Calculated properties

Compound & Symmetry & Method & Result \\
\hline
Ba$_7$CuFe$_6$F$_{34}$ & C2/m & r2SCAN+U & m(Cu) -0.79 Bohr magnetons \\
Mn2CoPd & P4/mmm & r2SCAN meta-GGA & m(Mn) 3.66 Bohr magnetons; m(Co) 1.58 Bohr magnetons; m(Pd) 0.35 Bohr magnetons \\
VNi4Pt & F-43m & r2SCAN meta-GGA & m(V) -0.49 Bohr magnetons; m(Ni) 0.40 Bohr magnetons; m(Pt) 0.06 Bohr magnetons \\
CoSn$_3$ & P2$_1$/m & r2SCAN meta-GGA & m(Co) 1.01 Bohr magnetons \\
Rb6CrF12 & P-1 & r2SCAN meta-GGA & m(Cr) 1.60 Bohr magnetons \\
CuUCl5 & C2/c & r2SCAN+U & m(Cu) -0.06 Bohr magnetons; m(U) 1.93 Bohr magnetons \\
Zn$_2$NiTa$_2$O$_8$ & C2/c & r2SCAN+U & m(Ni) 1.72 Bohr magnetons \\
Y2Fe17C2 & C2/m & r2SCAN meta-GGA & m(Y) -0.17 Bohr magnetons; m(C) -0.15 Bohr magnetons \\
Ba$_4$Y$_2$Cu$_5$PdO$_{14}$ & Pmmm & r2SCAN+U & m(Pd) 0.39 Bohr magnetons \\
EuGa2(SeO3)4 & P2/m & r2SCAN meta-GGA & m(Eu) 6.78 Bohr magnetons \\
Rb$_3$MnF$_7$ & P4/mbm & r2SCAN+U & m(Mn) 2.50 Bohr magnetons \\
K$_2$UPuTe$_4$ & P2/m & r2SCAN+rVV10 & m(U) 2.69 Bohr magnetons; m(Pu) 5.08 Bohr magnetons \\